Calculated properties

Pd₂BaGeSi (space group #9) by r²SCAN -> ρ_calc 6.68 g cm⁻³, atomisation energy per atom 4.49 eV per atom, density of states at the Fermi level 0.343 per eV per atom
SnRu₂Zr₃LaBaSe (space group #129) by r²SCAN -> shear modulus 40 GPa, Young's modulus E 101 GPa
Sn₂NaAs₂ (space group #166) by r2SCAN+rVV10 -> energy relative to competing phases -24 meV/atom, density of states at the Fermi level 0.30 per eV per atom
Sr₃B₂O₆(0001) surface (space group #167) by r²SCAN -> ionization energy 4.7 eV
AlAgO₂ (space group #33) by r2SCAN+rVV10 -> shear modulus 32 GPa, Young's modulus E 87 GPa
Ti10NbV17S48 (space group C2/m) by HSE06 -> calculated Eg 0.5 eV
In₄Co₃Cs (space group #166) by r2SCAN+rVV10 -> shear modulus 26 GPa, Young's modulus E 64 GPa
Al₉Co₁₀Mn(210) surface (space group #87) by RPBE -> ΔE_H (RPBE) -0.66 eV, ΔE_N (RPBE) -0.66 eV, RPBE adsorption energy of H relative to that of N 0.00 eV
Hf₂KAs₃(011̄2) surface (space group #164) by r2SCAN+rVV10 -> WF 4.0 eV
Mg2Cr8Pd9Pt4Ag (space group P4/mmm) by HSE06 -> calculated Eg 0.0 eV
Ni₂MoTa₃N (space group #227) by r²SCAN -> net spin moment 0.0 μB per atom
Si2(CN2)N2 (space group P42/m), (001) surface by r²SCAN (remark: perhaps lowered by a distortion) -> specific surface energy 1.0 J/m²